Simulation summary

Antisite disorder in Ni2Al3 (P-3m1) (long-range order parameter 0.75, where 1 is ordered and 0 random) was studied in DFT-PBEsol, where its typical d_NN(Ni–Ni) equals 2.57 Å, its typical interatomic distance from nickel to the closest aluminum atom equals 2.37 Å and its typical d_NN(Al–Al) equals 2.65 Å.

Within DFT-PBEsol, Al randomly substituted for Ni in Al3Ni (Pnma) (6.2 per 100 lattice sites, or 25% of the Ni sites) (remark: many defects may have changed form on relaxing; a cell changed shape, which a film might not allow) is found to have a typical d_NN(Ni–Ni) of 3.75 Å, a typical interatomic distance from nickel to the closest aluminum atom of 2.40 Å and a typical d_NN(Al–Al) of 2.68 Å.

Within DFT-PBEsol, randomly placed Si atoms on Ni sites in NiSi2 (Fm-3m) (2.9 per 100 lattice sites, or 9% of the Ni sites) is found to have a typical d_NN(Ni–Ni) of 3.78 Å, a typical interatomic distance from nickel to the closest silicon atom of 2.32 Å and a typical d_NN(Si–Si) of 2.62 Å.